Calculated properties

Q: What does PBEsol give for the rhombohedral ordered Hf₀.₅Ti₀.₅C (101̄0) surface in #166 (5.5 Å film)?
A: The computed band gap E_g is 0.00 eV.

Q: What does r2SCAN+rVV10+SOC give for the (111) surface of fluorite-type SrCl2 in Fm-3m (12.0 Å film)?
A: The computed band gap E_g is 5.89 eV.
When bulk SrCl2 (Fm-3m) is measured, the band gap is 7.5 eV.

Task: estimate the HSE06 result for C40 molybdenum disilicide.
Answer: computed band gap E_g 0.56 eV

Q: What does GFN1-xTB (tight binding) give for rhombohedral TiSnSi₈C₁₀ in #160?
A: The computed band gap E_g is 0.27 eV.